Q: What does rev-vdW-DF2 give for monoclinic PtSSe3Sn (space group Cm)?
A: The energy of formation is -0.41 eV/atom.